Simulation summary

| Compound | Space group | Functional | Remark | Formation enthalpy [eV per atom] | lab value |
|---|---|---|---|---|---|
| trigonal SnHf3S5Te3 | #156 | optB88-vdW | - | -1.20 | - |
| trigonal SnHf4S9Se | #156 | SCAN | doubtful: it includes the strain energy of another functional's geometry | -1.49 | - |
| monoclinic Cu2Rb2Cs2PAs | #6 | DFT (LDA) | doubtful: it includes the strain energy of another functional's geometry | -0.36 | - |
| rhombohedral AlYO3 | #167 | RPA@r2SCAN | - | -3.68 | AlYO3 (perovskite, Pnma): formation enthalpy = -1813.4 kJ/mol, or -3.7589 eV/atom (298 K) |